Calculated properties

We ran rVV10 on monoclinic SnPbGe2Se4 (#6) and found that its B0 is 30 GPa.
When monoclinic ordered Sn0.75Ge0.25S2 (#10) is calculated with PBE+D3(BJ), the volume is 21.7 Å³/atom.
When neutral antisite Ru on the Nb sublattice in tetragonal Nb2RuPt (#123) (32-atom cell, from the pure elements) is calculated with PET-OMAD-S (machine-learned potential), the E_f is 0.14 eV.
When a (100) film of MgZn2Te3 (about 11 Å thick ({110} on the underlying cubic axes)) is calculated with PBEsol, the conduction band minimum below the vacuum level is 3.44 eV.
When a (010)-oriented surface of α-HGaO2 (6.0 Å film) is calculated with LDA, the valence band maximum below the vacuum level is 7.77 eV.
When a (100)-oriented surface of monoclinic ordered Ga0.5Al0.5As (#5) (20.3 Å film) is calculated with PBE0@PBE, the theoretical VBM–CBM gap is 2.26 eV.
We ran PBE on a (110)-oriented surface of zinc-blende Sn0.5Ge0.5 (6.5 Å film, hydrogen-capped) and found that its valence band maximum below the vacuum level is 4.62 eV.
When a neutral Cu interstitial in triclinic CaMgZn4As4 (#2) (30-atom cell, from the pure elements) is calculated with MACE-MPA-0 (machine-learned potential), the E_f is 0.83 eV.
When a (100)-oriented surface of monoclinic Pb2Si3C5 (#5) (15.0 Å film) is calculated with PBE, the valence band maximum below the vacuum level is 4.03 eV.
When a (001)-oriented surface of pyrite-type palladium diarsenide (8.9 Å film) is calculated with LDA, the ⟨dNN⟩ is 2.419 Å, the geometric slab thickness excluding atomic radii is 7.004 Å and the minimum atomic pair distance r_min is 2.398 Å.
We ran LDA on a neutral C-site vacancy (next to 1 Si and 3 Ta) in hexagonal TaSiC2 (#186) (32-atom cell, from the pure elements) (remark: doubtful: it includes the strain energy of another functional's geometry) and found that its E_f is 1.20 eV.
When a (11-20)-oriented surface of trigonal ordered Sn0.5Ge0.25Si0.25 (#156) (8.6 Å film, hydrogen-capped) is calculated with PET-OMat-S (machine-learned potential), the surface energy referenced to the bulk and molecular H2 is 0.073 J/m².
When a (100)-oriented surface of tetragonal HfCoNiSi2 (#129) (7.4 Å film) is calculated with r2SCAN, the surface energy per unit area is 2.62 J/m².
When a (11-20)-oriented surface of rhombohedral ordered CdS0.25Se0.25Te0.5 (#160) (6.6 Å film) is calculated with PBEsol, the theoretical lowest direct bandgap is 1.494 eV.
When the (001) surface of In (I4/mmm) (18.3 Å film) is calculated with PBE, the ⟨dNN⟩ is 3.363 Å, the geometric slab thickness excluding atomic radii is 16.22 Å and the minimum atomic pair distance r_min is 3.355 Å.
When monoclinic ordered Hf0.5Ti0.5SSe (#6) is calculated with PBE+D3(BJ), the lattice parameter a is 5.841 Å, the unit-cell parameter b is 3.550 Å and the cell parameter along the c axis is 6.150 Å.